Q: What does PBE+D3 give for a N atom occupying an O lattice site in ordered Mg0.5Zn0.5O (R-3m) (1 of 14 replaced)?
A: The total spin moment m_s of the cell is 1 μB and the largest local magnetic moment (spin contribution) is 0.470 μB.